tetragonal Y2Ni4AlSi3 in P-4m2, neutral Al-on-Si antisite defect (AlSi) (4-fold site), 30-atom cell by HSE06 -> density of states within about 0.4 eV of the Fermi level 0.471 states/eV per atom
tetragonal ZrPt2Ag in I4/mmm by HSE06 -> density of states within about 0.4 eV of the Fermi level 0.302 states/eV per atom
tetragonal AgAl2Te4 in P-42m, neutral N interstitial (N_i), 28-atom cell by PBEsol -> density of states within about 0.4 eV of the Fermi level 0.374 states/eV per atom
rhombohedral Ge7Si5C2 in R3m, P substitutional on Ge (PGe) (site 7 of 7), 4.76% P by PBEsol -> density of states within about 0.4 eV of the Fermi level 0.147 states/eV per atom